Calculations on K$_{2}$MgSiS$_{4}$ (I$\bar{4}$2m) with HSEsol yield a formation energy per atom of -1.30 eV atom⁻¹.

With r2SCAN, we obtain for CaY$_{2}$S$_{4}$ (I$\bar{4}$2d) a mean atomic volume of 21.1 Å³/atom.

Calculations on Cs$_{3}$YF$_{6}$ (I4/mmm) with HSE06 yield a calculated energy gap of 7.22 eV.

Calculations on SrCaMn$_{2}$O$_{6}$ (P312) with r2SCAN+U yield a mean atomic volume of 13.4 Å³/atom.